According to PET-OMat-S (machine-learned potential), Hf2 Mn1 in I4/mmm has a formation energy of -0.08 eV/atom.
At the PBEsol+DMFT level, TaRu3 in Pm-3m shows a largest lasting moment of a d shell in the paramagnet of 0.142 μB, a largest instantaneous moment of a d shell of 1.548 μB and a mass enhancement of the quasiparticles of 1.200.
At the hybrid DFT (HSE06) level, shandite-type Rh$_{3}$In$_{2}$S$_{2}$ shows a computed band gap of 0.00 eV.
According to PET-MAD-S 1.6 (machine-learned potential), InLa2Zn3Al4 in P-4m2 has a bulk modulus of 75 GPa.
At the GW (G0W0 from r²SCAN) level, Mg2ZnO3 in I4/mmm shows a computed band gap of 4.79 eV.
According to r²SCAN+rVV10, Ni2 O4 Pb1 in Fd-3m has a magnetic moment of 0.57 μB/atom.
According to hybrid DFT (HSE06), Al2 N3 Sc1 in P-6m2 (uniaxially strained by -0.75% along [1-100]) has a volume of 11.0 Å³/atom.
According to DFT-PBEsol, Ca2 S2 Se3 Te1 Zn4 in C2 (remark: doubtful) has a static dielectric constant of 9.6.
At the LAK level, Cd2HgSSe2 in P3m1 shows an electron effective mass of 0.08 m_e.
At the mBEEF level, Ag2 Pd1 Y3 in P4/mmm shows a volume of 23.2 Å³/atom.
According to rVV10, Hf2Sn2Te3S5 in P1 (remark: doubtful: it relaxed to a cell whose proportions differ from the given one's by over 8%) has a volume of 27.7 Å³/atom.
At the rVV10 level, Ge1 Te3 Y1 in P-31m shows a lowest optical phonon at the zone centre (negative if imaginary) of 34.75 cm⁻¹.